First-principles data

[r²SCAN+rVV10] monoclinic ordered As₂S₁.₅Se₁.₅ (Cm), 2D slab, thickness of 3 layers (remark: doubtful): conduction band minimum below the vacuum level = 4.2 eV
[HSE06@PBE] 2H-cadmium iodide, 2D slab, thickness of 2 layers: conduction band minimum below the vacuum level = 3.6 eV